Formula  Symmetry  System  Method  Result
Sr₂Pd₂Ga(1 0 0) surface  No. 71  d_slab = 4.3 Å  r²SCAN  E_surf 0.70 J/m2
HfTaAl4  F-43m  neutral Hf vacancy, 48-atom cell, from the pure elements  r²SCAN  E_form 2.85 eV